Computed values

At the HSE06 on r²SCAN geometries level, an O atom (neighbours Ga at 1.86 Å (which has 4 O), Zn at 1.99 Å (4 O), Zn at 1.99 Å (2 O), Zn at 2.14 Å (5 O); 3.02 Å from the defect) at an O vacancy holding one H (charge 0; as H on metal; the missing O was bonded to 2 Ga and 1 Zn; nearest metals Ga at 1.7 Å, Zn at 2.0 Å, Ga at 2.9 Å, Zn at 3.0 Å and Zn at 3.3 Å) in amorphous Ga-Zn oxide (Ga:Zn = 1:5) (remark: a learned potential made the glass; it may ionize in a larger cell; this form is never the stable one in HSE06) shows a s contribution to the local spin moment in the PAW sphere of 0.008 electrons and an atomic p spin population (PAW sphere) of 0.030 electrons.
At the rev-vdW-DF2 level, the band of the O-H stretch of OH bonded to Ga (one mode per cell) at the reacting site before the step O-H* + HfCl4 → O-HfCl3* + HCl on a-InGaZnO4 with 6.9 surface OH sites per nm² (simulation cell of 1.2 nm²) (remark: one small patch, and a learned potential made the glass) shows a mean bond distance of the stretching bonds of 0.973 Å.
According to r²SCAN+rVV10, a neutral S atom on Si's site in clean Si(001)-2×1 at an in-plane strain of +1.5% (surface supercell of 2.44 nm²) (remark: its electronic state is in doubt; the reference's carrier lies at the surface, so it depends on that one's depth) has a mean sulfur–host bond length in the fourth atomic layer between the dimer rows of 2.48 Å and a mean S–host bond length at a layer-9 site of 2.47 Å.
According to HSE06 ΔSCF, an O atom (bonded to 1 H at 0.97 Å and 3 Zr at 2.16 to 2.37 Å; bonded to the added H; 4.5 Å into the amorphous ZrO2 from the interface) at interstitial H (charge +1; 4.6 Å into the amorphous ZrO2 from the interface) in a stack of non-crystalline ZrO2 layer over a non-crystalline SiO2 underlayer (remark: atoms' shifts narrowly missed their lab check; one small model of the interface) has a core-level shift (CLS) of O 1s from its mean binding energy inside the pristine (defect-free) amorphous ZrO2 of 1.93 eV.
According to RPBE, an ordered alloy with tellurium at a site fraction x = 1/16 on the molybdenum sublattice of molybdenum (Im-3m) (uncharged Mo15Te ordered cell, symmetry Pm-3m, pulled along [100] under uniaxial stress) (remark: not checked against measurements; earlier instabilities weren't tested) has a tensile σ_ideal (first true-stress peak) of 20.1 GPa, an ε_eng at peak tensile stress of 12.5 % and a change in ideal tensile strength relative to the pure host of -26.7 %.
At the LAK on r²SCAN geometries level, silicon-doped GaAlAs2 (P-4m2) containing 3.4×10²⁰ cm⁻³ of substitutional Si_As (1.56% of that sublattice) (ordered alloy, neutral dopants in a periodic supercell, undoped r2SCAN lattice parameters, without SOC) (remark: the same calculation in HSE06 missed its lab check) shows a shift of the absorption edge to higher energy of 0.091 eV, a m*_opt (holes) of 0.517 m₀ and a bare plasma energy of 0.955 eV.
At the RPBE level, a Si dangling bond (backed by three Si, a centre of the Pb family) near the interface of SiO2 on Si(001) (0.9 Å into the Si from interface 1, total charge 0, reaction: Si-F + H2O → Si-OH + HF) (remark: one path at one site in one model; the products have a lower arrangement; not checked against measurements) shows a reverse reaction barrier of 0.77 eV.
According to r²SCAN+rVV10//rev-vdW-DF2, CH2CCHC(ads) → CHCCHC(ads) + H(ads) on HfSi(210) (Si termination, b < c < a setting) (remark: not checked against measurements) has an energy change of the surface reaction, each species adsorbed on its own of 0.69 eV.
According to HSE06 ΔSCF on r²SCAN geometries, an O atom (of a hydroxyl; neighbours Zn at 2.00 Å (which has 4 O), In at 2.32 Å (6 O), In at 2.46 Å (6 O); H at 0.969 Å; 0.97 Å from the defect) at an O vacancy holding two H (charge +2; as one H on metal and a hydroxyl; the missing O was bonded to 1 In and 2 Zn; nearest metals Zn at 1.7 Å, In at 2.1 Å, Zn at 2.5 Å, In at 3.4 Å and In at 3.5 Å) in amorphous indium-zinc oxide (2:1 In:Zn) (remark: a learned potential made the glass; without the cell's charged background, about 0.2 eV higher per unit of positive charge) has an E_B(O 1s) − ⟨E_B(O 1s, defect-free film)⟩ of 2.08 eV.
At the DFT (r2SCAN) level, an O atom (bonded to 2 In and 1 Zn; 3.99 Å from the defect) at an O vacancy (charge 0; the missing O was bonded to 3 In; nearest metals In at 1.6 Å, In at 1.7 Å, In at 2.0 Å and In at 3.8 Å) in amorphous indium-zinc oxide (5:1 In:Zn) (remark: such values missed their lab check; a learned potential made the glass) shows a ¹⁷O QCC (C_Q) of 4.81 MHz and an electric-field-gradient (EFG) asymmetry η of 0.42.
According to HSE06 on r²SCAN geometries, an O atom (bonded to 1 In, 1 Ga and 2 Zn; 3.24 Å from the defect) at an O vacancy (charge +2; the missing O was bonded to 1 In and 3 Zn; nearest metals Zn at 1.8 Å, Zn at 2.0 Å, Zn at 2.2 Å, In at 2.4 Å and Ga at 3.5 Å) in In-Ga-Zn oxide (amorphous, 1:1:4 metal atomic ratio) (remark: such values missed their lab check; a learned potential made the glass) has a ¹⁷O QCC (C_Q) of 2.54 MHz.
At the ωB97M-V/SMD//B3LYP-D4 level, OH⁻-mediated Cd–Te bond scission in the CdTe model cluster Cd(OH)(H2O)2-TeH in water (3 extra explicit H2O, [etchant] = 1 M, hydrolysis pathway) (remark: this method missed its lab check; a structure keeps a stray imaginary mode; includes the metal's uptake of water; the metal may hold too few waters) shows a Gibbs free energy of association of the separated reactants into the reactant complex at 25 °C of -17.4 kJ/mol, a ΔG_TS relative to the free reactants for Cd–Te bond scission at 25 °C of 38.6 kJ/mol and a G(product complex) − G(separated reactants) at 25 °C of 33.0 kJ/mol.